Calculated properties

Formula & Symmetry & Functional & Remark & Formation energy referenced to the P-3m1 phases of FrAu3Se2 and FrAu3S2 [meV atom⁻¹] \\
\hline
Fr2Au6SeS3 & Cm & HSE & doubtful: it includes the strain energy of another functional's geometry & 1.266 \\
Fr2Au6Se3S & Cm & r2SCAN0 & doubtful: it includes the strain energy of another functional's geometry & 1.113 \\